Cu2InGaO4 [P-3m1], neutral In interstitial, 32-atom cell, from the pure elements; MACE-MPA-0 (machine-learned potential); formation enthalpy: 2.97 eV
wurtzite silicon carbide, point defect Si_C^×, 48-atom supercell, Si-rich conditions; revTPSS (remark: doubtful: it includes the strain energy of another functional's geometry); formation enthalpy: 3.46 eV
In2GaAlSb4 [R3m, #160], point defect V_Al^×, 32-atom supercell, referenced to the pure elements; PBE (remark: doubtful: it includes the strain energy of another functional's geometry); formation enthalpy: 1.53 eV
SiGe [R3m, #160], point defect V_Si^× (next to 1 Ge and 3 Si), Si-rich limit, 32-atom supercell under +2.4% (0001) biaxial strain ({111} of the parent cubic lattice); PBEsol; formation enthalpy: 2.90 eV
In2SeS, point defect S_Se^× in a sheet, 36-atom supercell, referenced to the pure elements; MACE-MPA-0 (machine-learned potential); formation enthalpy: -0.07 eV
NaBiSSe [R3m], neutral Na vacancy, 28-atom cell, from the pure elements; PBEsol; formation enthalpy: 2.94 eV
BaPdF4 [I4/mcm, #140], point defect V_Pd^×, 24-atom supercell, referenced to the pure elements; PBEsol (remark: doubtful: it includes the strain energy of another functional's geometry); formation enthalpy: 1.36 eV
Hf3ZrCN3 [Pmm2, #25], point defect B_i^×, 32-atom supercell, referenced to the pure elements; PBEsol (remark: doubtful); formation enthalpy: 3.98 eV
Ti3Pt2Pd3Si8 [Pm, #6], point defect Pt_Pd^× (6-fold site), 32-atom supercell, referenced to the pure elements; PBEsol; formation enthalpy: -0.30 eV
lanthanum oxyselenide (La2O2Se) [P-3m1, #164], point defect V_La^×, 30-atom supercell, referenced to the pure elements; PBEsol; formation enthalpy: 11.06 eV
Hf2ZrCN2 [P3m1, #156], point defect V_Hf^× (next to 3 C and 3 N), 24-atom supercell, referenced to the pure elements; r2SCAN+SOC (remark: doubtful: it includes the strain energy of another functional's geometry); formation enthalpy: 4.45 eV
TiMo3S8 [P-6m2, #187], point defect V_Mo^× (site 1 of 2), 36-atom supercell, referenced to the pure elements; PBE+D3(BJ); formation enthalpy: 6.97 eV
NbW3S5Se3 [Cm], neutral S-on-Se antisite (next to 3 W), 24-atom cell, from the pure elements; rev-vdW-DF2 (remark: doubtful: it includes the strain energy of another functional's geometry); formation enthalpy: -0.67 eV
Ag10Cu2Sn3Sb [Pm, #6], point defect V_Ag^× (site 7 of 10), 32-atom supercell, referenced to the pure elements; PBEsol (remark: doubtful); formation enthalpy: 0.39 eV
MgY2 [R32, #155], point defect V_Y^× (next to 6 Mg and 6 Y), 24-atom supercell, Y-rich conditions; PET-OMat-S (machine-learned potential); formation enthalpy: 1.19 eV
SnSi4Ge5 [Cm], neutral Sn-on-Ge antisite (site 4 of 5), 30-atom cell, from the pure elements; PBEsol (remark: doubtful: it includes the strain energy of another functional's geometry); formation enthalpy: 0.54 eV
Hf4Ti2SiGeO16 [P-4m2, #115], point defect Ti_Hf^× (site 1 of 3), 24-atom supercell, referenced to the pure elements; PBEsol (remark: doubtful); formation enthalpy: 3.00 eV
ZnSnPAs [R3m], neutral O interstitial, 28-atom cell, from the pure elements; PBE; formation enthalpy: -1.66 eV
TiPtSi [Pnma, #62], point defect V_Ti^×, 24-atom supercell, referenced to the pure elements; r2SCAN; formation enthalpy: 3.11 eV
MnB2 [P6/mmm], neutral H interstitial, 24-atom cell, B-rich; SevenNet-l3i5 (machine-learned potential); formation enthalpy: 0.94 eV
BeCo [Pm-3m, #221], point defect V_Co^×, 32-atom supercell, Co-rich conditions; PET-OMat-S (machine-learned potential); formation enthalpy: 1.68 eV
Ga2AlP3 [P-1, #2], point defect V_P^× (next to 3 Ga and 1 P), 24-atom supercell, referenced to the pure elements; r2SCAN (remark: doubtful: it includes the strain energy of another functional's geometry); formation enthalpy: 2.75 eV
TiWAl6 [C2/m, #12], point defect W_Al^× (next to 8 Al, 1 Ti and 3 W), 24-atom supercell, referenced to the pure elements; PBEsol; formation enthalpy: 2.16 eV
Mg2SnGeO6 [R3], neutral Sn interstitial, 40-atom cell, from the pure elements; r2SCAN (remark: doubtful: it includes the strain energy of another functional's geometry); formation enthalpy: 7.18 eV
WMoTe4 [P-6m2], neutral Mo-on-W antisite, under -1.5% of biaxial strain in the (0001) plane, 24-atom cell, from the pure elements; rev-vdW-DF2; formation enthalpy: -0.62 eV
MgZn4O5 [R3m, #160], point defect V_O^× (site 2 of 5), 30-atom supercell, referenced to the pure elements; PBE+rVV10L (remark: doubtful: it includes the strain energy of another functional's geometry); formation enthalpy: 4.35 eV
GaAl3O6 [Cm], neutral Al vacancy (site 3 of 3), 30-atom cell, from the pure elements; PBE+D3(BJ) (remark: doubtful: it includes the strain energy of another functional's geometry); formation enthalpy: 12.52 eV
BaTi2Sb2S [P4/mmm, #123], point defect V_Ti^×, 24-atom supercell, referenced to the pure elements; PBEsol; formation enthalpy: 0.63 eV
Ga2TeSe [P3m1, #156], point defect Ga_Te^× (site 2 of 2), 32-atom supercell, referenced to the pure elements; PET-OMat-S (machine-learned potential) (remark: doubtful: it includes the strain energy of another functional's geometry); formation enthalpy: 2.00 eV
L21 TiRu2Al, point defect Al_Ru^×, 32-atom supercell, referenced to the pure elements; LDA; formation enthalpy: -0.06 eV
CoAl2O4 [Fd-3m], neutral O vacancy, 28-atom cell, from the pure elements; PBE (remark: doubtful: it includes the strain energy of another functional's geometry); formation enthalpy: 5.67 eV
SnSiO4 [C2221, #20], point defect V_O^× (site 2 of 2), 24-atom supercell, referenced to the pure elements; r2SCAN; formation enthalpy: 3.69 eV